tetragonal ordered Mg0.5Cd0.25Hg0.25Se (No. 82) / r2SCAN+rVV10 / hole mass (harmonic mean over directions) 0.509 m_e